Computed values

Compound & Space group & Theory & Result \\
\hline
Hf3Ti3In2 & Immm & r2SCAN & field gradient Vzz (In) -12.9 ×10²¹ V/m²; field gradient's asymmetry (In) 0.03; quadrupole coupling size (In) 240 MHz; highest NQR line (In) 40.1 MHz \\
ZrIrCu₂ & I4/mmm, no. 139 & r2SCAN & interband ε2 (3 eV) 33; interband ε2 (5 eV) 9.7 \\
Cs2Ca2US6 & C2/m & r²SCAN+rVV10 & mean Bader charge (Cs) 0.82 e; mean Bader charge (Ca) 1.51 e; mean Bader charge (U) 2.21 e; mean Bader charge (S) -1.15 e \\
Sc₂PtAl₈ & P4/mmm, no. 123 & r2SCAN & permittivity at 633 nm (ε1) 6.1; permittivity at 633 nm (ε2) 26 \\
TlSr₂MnO₅ & P4/mmm, no. 123 & r²SCAN+U & volume 13.8 Å³ per atom \\
NaCdF3 & R3c & r2SCAN & electron mass (in the ab plane) 0.53 m_e; electron mass (along c) 0.51 m_e \\
CoInAs & Pmn2₁, no. 31 & r2SCAN & interband ε2 (0.5 eV) 18; interband ε2 (0.75 eV) 16; interband ε2 (1 eV) 26; interband ε2 (1.25 eV) 23; interband ε2 (1.5 eV) 24; interband ε2 (2 eV) 26 \\
Ag₅BiSe₄ & C2/m, no. 12 & r²SCAN shifted to the HSE06 gap & calculated onset above band gap 0.80 eV; onset of direct absorption at 10 per μm 1.47 eV; direct absorption at 589 nm 29 per μm; efficiency of an ideal solar cell 0.5 μm thick by direct absorption 5.5 % \\
CaCu₂Si & P6₃/mmc, no. 194 & r2SCAN & volume 17.7 Å³ per atom \\
NiRhPdPt & I-4m2 & r2SCAN & nearest neighbours (Ni–Rh) 2.69 Å; nearest neighbours (Pd–Pt) 2.69 Å \\
Pt₂PdSn & I4̄m2, no. 119 & r2SCAN & volume 16.3 Å³ per atom \\
RbBaPuCl₆ & P3̄1c, no. 163 & r²SCAN+rVV10 & nearest neighbours (Pu–Cl) 2.73 Å; nearest neighbours (Ba–Cl) 3.07 Å; nearest neighbours (Rb–Cl) 3.25 Å \\
TiTaNb₂Mo & P2₁/m, no. 11 & r2SCAN & volume 17.2 Å³ per atom \\
CoIr & Cm, no. 8 & r2SCAN & volume 12.8 Å³ per atom \\
CoP₃O₉ & P1̄, no. 2 & r²SCAN+U shifted to the HSE06 gap & calculated onset above band gap 0.02 eV; onset of direct absorption at 10 per μm 2.79 eV; direct absorption at 589 nm 0.00 per μm; efficiency of an ideal solar cell 0.5 μm thick by direct absorption 8.2 % \\
Ta₈VC₄S₈ & R3̄m, no. 166 & r2SCAN & states at the Fermi level per eV per atom of its element (Ta 5d) 0.32; states at the Fermi level per eV per atom of its element (V 3d) 0.43; states at the Fermi level per eV per atom of its element (C 2p) 0.055; states at the Fermi level per eV per atom of its element (S 3p) 0.11 \\